DFT results

compound  space group  theory  theoretical band gap [eV]
monoclinic Li2ZnSiSe4  Pc  DD-r2SCANH with spin-orbit coupling  4.3